Y2NbIr3 in P63/mmc, #194, substitutional gadolinium on the yttrium site, sublattice concentration 1/12 by PET-OMat-S (machine-learned potential) -> energy of substitution 0.13 eV
Ta2NbRu in Fm-3m, #225, neutral ruthenium vacancy, 32-atom simulation cell by DFT (LDA) -> DOS near EF (about ±0.4 eV) 0.785 states/eV per atom